With DFT (PBEsol), we obtain for the CoCr<sub>2</sub>C(010) surface (Pnma) (9.7 Å slab) a surface energy of 3.56 J/m².
Calculations on a P dopant on an As site in GaRh<sub>2</sub>BaAs (I4mm) (1 out of 5) with r2SCAN meta-GGA yield a lattice constant a of 4.179 Å, a lattice constant c of 12.15 Å, a mean distance from the doped site to its 4 nearest neighbours of 2.302 Å and a change in volume per atom of -0.633 %.
Calculations on the (110) surface of NbMnCoGa (F-43m) (6.2 Å film) with DFT-LDA yield a work function of 4.49 eV.
Calculations on the B<sub>4</sub>PAs<sub>2</sub>Sb(010) surface (Cm) (3.4 Å slab) with HSE06 hybrid DFT yield an electron affinity of 3.93 eV.